formula & system & functional & remark & stable charge state q at E$_{F}$ = E$_{V}$ (amorphous In$_{3}$GaZn$_{2}$O$_{8}$) [e] & stable charge state at the CBM of amorphous In$_{3}$GaZn$_{2}$O$_{8}$ [e] \\
\hline
near-interfacial V_O defect containing 2 added H atoms, a-Al$_{2}$O$_{3}$ on a-In$_{3}$GaZn$_{2}$O$_{8}$ & 0.4 Å into the amorphous In3GaZn2O8 from interface 1 & TASK & one site in one model; shallow levels aren't counted; the passivant doesn't stay bonded at the defect & 4 & 2 \\